Calculated properties

## α-cristobalite SiO₂(101) surface with 4.9 single silanol groups/nm², reaction O-Sn(NMe2)3* + H2S → O-Sn(NMe2)2(SH)* + HNMe2 (co-reactant's ligand exchange; following O-H* + Sn(NMe2)4 → O-Sn(NMe2)3* + HNMe2; the grafted Sn is bonded to one O of the surface), computational cell spanning 1.63 nm^2
r2SCAN+rVV10 results
remark: not checked against measurements
reactant Ead (negative for exothermic adsorption): -0.55 eV
energy of the separated products relative to the separated reactants: -0.66 eV
reaction energy ΔE from non-interacting reactants to adsorbed products, desorption not included: -0.85 eV
E_des of the gas-phase product: 0.19 eV